DFT-PBEsol run on W65O35 in amorphous form, melt-quenched (remark: its elements have begun to separate, so it may depend on the cell's size; not fully relaxed; a learned potential made the glass) finished: typical distance from O to the nearest O = 2.47 Å, typical distance from O to the nearest W = 2.00 Å, typical distance from W to the nearest W = 2.60 Å
DFT-PBEsol run on cobalt (P63/mmc, No. 194), randomly distributed O interstitials, 6.2 per 100 lattice sites, begun with parallel moments finished: typical distance from O to the nearest O = 3.12 Å, typical distance from O to the nearest Co = 1.88 Å, typical distance from Co to the nearest Co = 2.37 Å